DFT (LDA) run on CaPbSn2Te4 (space group #74) finished: theoretical band gap = 0.6 eV
HISS run on RuBi2 (space group #58) (remark: doubtful) finished: theoretical band gap = 0.6 eV
hybrid DFT (HSE06) run on RhPtGe2 (space group #31) finished: theoretical band gap = 0.0 eV
hybrid DFT (HSE06) run on Cd2SSe (space group #141), (110) surface plane, d_slab = 7.8 Å finished: theoretical band gap = 1.0 eV
hybrid DFT (HSE06) run on ilmenite-type LN (space group #148) finished: theoretical band gap = 5.5 eV; vs measured: LiNbO3 (trigonal, R3c): band gap = 4.2 eV (single crystal)
hybrid DFT (HSE06) run on Mg2Sc2Ag3 (space group #166), (0001) surface plane, d_slab = 7.1 Å finished: theoretical band gap = 0.0 eV
hybrid DFT (HSE06) run on HfZr5In4 (space group P4/mmm) finished: theoretical band gap = 0.0 eV
DFT (r2SCAN) run on YZnSbO (space group #129) finished: theoretical band gap = 0.5 eV